With DFT-HSE06, we obtain for O-vacancy defect in an a-In-Si-O film composition of In:Si = 5:1 (atomic) (averaged over 4 O sites, each coordinated by 3 In) (remark: a learned potential made the glass; probably too shallow; leaves out levels buried in the valence band; some of its traps are shallow in r2SCAN, and may ionise in a larger cell) an occupied defect-state KS energy minus CBM energy, charge 0 of -1.00 eV.